Calculations on potassium aluminum sulfide (KAlS2) (R-3m) with DFT (PBEsol) yield a static dielectric constant ε0 of 11.

With DFT (PBEsol), we obtain for chalcopyrite ZnGeSb2 (I-42d) a mean atomic volume of 28 Å³/atom.

With DFT-LDA, we obtain for intermetallic MgRh2Al (P4/mmm) (remark: without LO-TO splitting) a highest optical phonon frequency at Γ of 361 1/cm.

With PET-OMat-S (machine-learned potential), we obtain for TiNbNi2Zn2 (P-3m1) (-2% uniaxial strain along [1-100]) (remark: without LO-TO splitting) a highest optical phonon frequency at Γ of 312 1/cm.

With r2SCAN+D3(BJ), we obtain for SnF4 (I-43m) (at 6 GPa) a lattice parameter a of 4.848 angstrom and a density ρ of 5.674 g cm⁻³. Measurements on SnF4 (tetragonal, I4/mmm) at ambient pressure find a density of 4.78 g/cm³.

With optB88-vdW, we obtain for mercury zinc telluride (Hg3ZnTe4) (I-42m) a mean atomic volume of 35 Å³/atom.

Calculations on MgGaAlSe2Te2 (C2) with HSE06 hybrid DFT yield a theoretical Eg (direct) of 2.446 eV.

With AM05, we obtain for FeTe (iron telluride) (Fm-3m) (remark: not the ground state) a net magnetization of 1.4 μB/atom.

With r2SCAN+rVV10, we obtain for MnO (manganese(II) oxide) (Cmc2_1) a maximum spin magnetic moment on a single atom of 4.057 μB. When MnO (Fm-3m) is measured, the ordered moment is 5 μB (for Mn, neutron diffraction).

With r2SCAN meta-GGA, we obtain for D019 WCo3 (P6_3/mmc) (-2% (0001) biaxial strain) (remark: without LO-TO splitting) a highest optical phonon frequency at Γ of 330 1/cm.

Calculations on tungsten chromium oxide (WCrO4) (Immm) with optB88-vdW yield a maximum spin magnetic moment on a single atom of 2.561 μB.

Calculations on Ag2SiS3 (Cc) (-3% strain applied along the [010] axis) with r2SCAN meta-GGA yield a lattice parameter a of 6.726 angstrom, a lattice parameter b of 11.97 angstrom, a lattice constant c of 6.514 angstrom, a density ρ of 4.465 g cm⁻³, an average nearest-neighbor distance of 2.239 angstrom and a d_min(Ag–first shell) of 2.494 angstrom. Experimentally, unstrained Ag2SiS3 (monoclinic, P21/c) has a density of 4.3988 g/cm³ (calculated from X-ray cell).

Calculations on intermetallic Cr2Pt4NiPd (I4/mmm) with HSE06 hybrid DFT yield a DOS within ~0.4 eV of EF of 0.534 states/eV per atom, a spin polarisation near the Fermi level of 19.53 %, a maximum spin magnetic moment on a single atom of 3.471 μB and a mixing enthalpy with respect to P4/mmm CrPt2Ni and P4/mmm CrPt2Pd of -10.06 meV per atom.

Calculations on Sr4GeTeI2 (P2/m) with HSE06 hybrid DFT (remark: doubtful) yield a hole effective mass mh* harmonically averaged over directions of 0.465 m_0.

Calculations on In2S3 (I41md) with DFT (PBEsol) yield a formation energy from the elements of -0.5 eV/atom. Experimentally, In2S3 (I41/amd) has a formation enthalpy of -82.8 kcal/mol, or -0.718 eV/atom (Knudsen mass spectrometry).

Calculations on LiGaSeS (I2_12_12_1) (+0.75% (001) biaxial strain) with DFT-LDA yield a theoretical energy gap of 2.4 eV.